Simulation summary

Q: What does RPBE at r2SCAN's lattice give for the complex formed by a substitutional boron dopant and a substitutional boron dopant in diamond (C) (charge 0, D3d symmetry, atom: one of the defect's two B, with 3 C and 1 B as neighbours)?
A: The single-atom (Einstein) wavenumber (stiffest axis, with all other atoms held) is 1032 cm-1.

Task: estimate the PBEsol at r2SCAN's lattice result for the complex formed by a phosphorus dopant on a silicon site and an aluminum dopant on a silicon site in 4H-SiC (4H polytype, charge 0, C1 symmetry, atom: the defect's P, with 4 C as neighbours).
Answer: single-atom (Einstein) wavenumber (stiffest axis, with all other atoms held) 534 cm-1

Task: estimate the r2SCAN result for C on B's site next to C on N's site in h-BN (P63/mmc) (at the measured lattice, charge -1, C2v symmetry, atom: one of the defect's two C, with 1 C and 2 N as neighbours).
Answer: single-atom (Einstein) wavenumber (stiffest axis, with all other atoms held) 1191 cm-1, single-atom (Einstein) wavenumber (middle axis, with all other atoms held) 1066 cm-1 and single-atom (Einstein) wavenumber (softest axis, with all other atoms held) 329 cm-1

Task: estimate the RPBE at r2SCAN's lattice result for the complex formed by an aluminum monovacancy and a silicon dopant on an aluminum site in θ-Al$_2$O$_3$ (C2/m) (charge -2, C2h symmetry, atom: the defect's Si, with 6 O as neighbours).
Answer: single-atom (Einstein) wavenumber (stiffest axis, with all other atoms held) 623 cm-1